{"compound": "bcc W(310) surface", "method": "r²SCAN", "surface energy [J/m2]": 4.08, "lab value": "W (Im-3m): mean surface energy = 2.8 J/m² (crystal-vapor)"}
{"compound": "TaNb2O6", "space_group": "P42/mnm", "method": "GGA-PBEsol", "formation energy [eV/atom]": -2.64}
{"compound": "monoclinic ordered Sr₀.₂₅Ca₀.₇₅TiO₃", "space_group": "Pm", "method": "r²SCAN", "formation energy [eV/atom]": -3.44}
{"compound": "monoclinic InSb₃Se₆", "space_group": "P2₁/m", "method": "r²SCAN", "electronic permittivity by r2SCAN": 13.47}
{"compound": "MoPt2-type WPt₂(013) surface", "method": "RPBE", "surface energy [J/m2]": 2.11}
{"compound": "hexagonal NdCuAl", "space_group": "P6̄2m", "method": "r²SCAN", "formation energy [eV/atom]": -0.41}
{"compound": "RbInMo2O8", "space_group": "P-3m1", "method": "HSE", "formation energy [eV/atom]": -1.98}
{"compound": "monoclinic Ca₇GeRu₁₆O₄₈", "space_group": "Cm", "method": "GGA-PBEsol", "magnetic moment [μB/atom]": 0.00}
{"compound": "orthorhombic SrGd₂O₄", "space_group": "Pnma", "system": "Brᵢ", "method": "r²SCAN", "remark": "with one O atom pushed out of its site", "volume that one added Br atom takes up [Å³]": 30.6}
{"compound": "cubic Fe₁₁Si₅", "space_group": "Pm3̄m", "method": "r²SCAN", "formation energy [eV/atom]": -0.17}
{"compound": "orthorhombic perovskite ScVO₃", "method": "r²SCAN", "bulk modulus [GPa]": 202}
{"compound": "monoclinic TiOF", "space_group": "P2₁/c", "method": "r²SCAN", "volume [Å³/atom]": 11.5}
{"compound": "orthorhombic BiCd₂VO₆", "space_group": "Cmc2₁", "method": "r²SCAN", "formation energy [eV/atom]": -1.81}
{"compound": "orthorhombic ordered Sr₀.₅Ca₀.₅Ga₂O₄", "space_group": "Imm2", "method": "HSE", "calculated band gap [eV]": 4.75}
{"compound": "tetragonal ZnBeO₂", "space_group": "I4̄2d", "method": "r2SCAN, harmonic", "lowest optical phonon at Γ (negative if imaginary) by r2SCAN [cm⁻¹]": 174, "highest phonon at Γ without the LO shift by r2SCAN [cm⁻¹]": 722, "lowest phonon among the waves that double the cell (negative if imaginary) by r2SCAN [cm⁻¹]": 114, "most imaginary phonon (negative, or 0 if there is none) by r2SCAN [cm⁻¹]": 0, "top of the phonon spectrum by r2SCAN [cm⁻¹]": 903, "mean phonon frequency by r2SCAN [cm⁻¹]": 464}
{"compound": "KSmP2S6", "space_group": "P21", "method": "r2SCAN+rVV10", "remark": "4f moments left out", "magnetic moment [μB/atom]": 0.00}
{"compound": "TlHf5N4", "space_group": "R-3m", "method": "r²SCAN", "density [g/cm³]": 13.98, "energy above competing phases [meV/atom]": 64, "cohesive energy [eV/atom]": 6.81, "states at Fermi level [per eV per atom]": 0.36}
{"compound": "trigonal BiScTeO₆", "space_group": "P3̄1c", "system": "against: Si", "method": "G0W0 from r2SCAN", "calculated band gap by G0W0 [eV]": 4.09}
{"compound": "TiNb2Te6", "space_group": "C2/m", "method": "vdW-DF3-opt2", "formation energy [eV/atom]": -0.52}
{"compound": "AgIrS2", "space_group": "R-3m", "method": "r2SCAN+rVV10", "bulk modulus [GPa]": 113}
{"compound": "rhombohedral Pb₈Te", "space_group": "R3̄m", "method": "r²SCAN", "formation energy [eV/atom]": 0.03}
{"compound": "tetragonal ordered Hf₀.₈Zr₀.₂C(310) surface", "space_group": "I4/m", "method": "RPBE", "remark": "on (310), C next to Hf, H to C", "energy of CH4's fragments side by side in RPBE [eV]": 1.10}
{"compound": "tetragonal Ti₇AgAl₂₄", "space_group": "P4/mmm", "method": "r²SCAN", "shear modulus [GPa]": 86, "Young's modulus [GPa]": 205}
{"compound": "NdPd2Ge", "space_group": "Pnma", "system": "(110) surface", "method": "r²SCAN", "surface energy [J/m2]": 1.21}
{"compound": "monoclinic Ta₂Nb₂C₃(311̄) surface", "space_group": "C2/m", "method": "r²SCAN", "adsorption energy of whole H2O in r2SCAN [eV]": -0.69}
{"compound": "monoclinic Ho₄Pd₁₀In₂₁", "space_group": "C2/m", "method": "r²SCAN", "remark": "4f levels left out", "calculated band gap [eV]": 0.00}
{"compound": "Li5GaGe2O8", "space_group": "Pc", "method": "r²SCAN", "density [g/cm³]": 3.73, "energy above competing phases [meV/atom]": 12, "cohesive energy [eV/atom]": 4.72}
{"compound": "PtCu6", "space_group": "R-3", "system": "(0001) surface", "method": "the study of adsorption in HSE06+D4 (starting from r2SCAN's structures)", "adsorption energy of H by HSE06+D4 [eV]": -0.51, "adsorption energy of CO by HSE06+D4 [eV]": -1.76, "adsorption energy of H less that of CO by HSE06+D4 [eV]": 1.25}
{"compound": "Hf2CuAl3", "space_group": "R-3m", "system": "(02-21) surface", "method": "r²SCAN", "surface energy [J/m2]": 1.92}
{"compound": "PtCr2O8", "space_group": "C2/m", "method": "r2SCAN+D4", "density [g/cm³]": 5.05, "energy above competing phases [meV/atom]": 21}
{"compound": "rhombohedral CaZrN₂", "space_group": "R3̄m", "method": "LDA", "volume [Å³/atom]": 12.7}
{"compound": "triclinic Ga₂GeO₅", "space_group": "P1̄", "method": "DD-RSH-CAM with spin-orbit coupling", "calculated band gap [eV]": 6.23}